Computed values

We ran HSE06 on tetragonal MgCdBeSnS4 (#82) and found that its theoretical VBM–CBM gap is 1.05 eV.
We ran GGA-PBEsol on hexagonal Mg6NiGa2 (#189) and found that its theoretical VBM–CBM gap is 0.00 eV.
We ran HSE12 on trigonal ordered WSe1.6Te0.4 (#156) and found that its theoretical VBM–CBM gap is 0.00 eV.
When triclinic KHSO3 (#2) is calculated with TM, the theoretical VBM–CBM gap is 4.94 eV.
When Cu2SiSe3 (Cm) is calculated with HSE06 (remark: doubtful), the theoretical VBM–CBM gap is 0.59 eV.
When fluorite-type magnesium fluoride (#225) is calculated with HSE06, the theoretical VBM–CBM gap is 8.64 eV. Measurements on MgF2 (P42/mnm) find a band gap of 12.2 eV.
We ran HSEsol on ordered inverse spinel magnesium orthotitanate and found that its theoretical VBM–CBM gap is 5.22 eV.
When trigonal MgAl2SnO6 (#164) is calculated with evGW0@r2SCAN, the theoretical VBM–CBM gap is 2.97 eV.
When trigonal TiSn2Pt2S10 (#156) (in the TiSn2Pt2Se10 lattice) is calculated with mBEEF, the theoretical VBM–CBM gap is 0.25 eV.
We ran rVV10 on Nb4WSe10 (R3m) (+3% biaxial strain in the (0001) plane, other dimensions held) and found that its theoretical VBM–CBM gap is 0.00 eV.
We ran TM on RuBi2 (C2/m) and found that its theoretical VBM–CBM gap is 0.00 eV.
We ran GGA-PBEsol on tetragonal MgCdZnPbS4 (#82) and found that its theoretical VBM–CBM gap is 1.45 eV.